First-principles data

formula	space group	case	method	ionization potential (IP) [eV]
O4 Te1 Tl1	R-3m	(10-11) surface plane	r²SCAN+rVV10	6.1
NiTeO3 (nickel tellurite)	Pnma	(001) surface plane	r²SCAN+U	5.9